Calculated properties

Al6Te2Se3S [P3m1], -1% biaxial strain in the (0001) plane by TM → electron effective mass 0.49 m0
murdochite-type Mg₆MnO₈ by DFT (PBEsol) (remark: doubtful) → electron effective mass 3.00 m0
Li5 O1 P1 [P4/mmm] by WC → electron effective mass 0.47 m0
C₆H₁₂O₆Re₂S₂ [P-1], at 2 GPa by r²SCAN+rVV10 (remark: doubtful) → electron effective mass 5.29 m0
Br1 Cl1 In2 O6 [R3m] by mTASK → electron effective mass 0.80 m0
C4H7BrINTe2 [Cc], at 9 GPa by GLLB-SC → electron effective mass 1.48 m0
Ba2 Br1 Ga1 O3 [P4/nmm], at 3 GPa by DFT (r2SCAN) → electron effective mass 0.38 m0
In2 S4 Sn1 [Cmcm] by DFT (r2SCAN) → electron effective mass 0.29 m0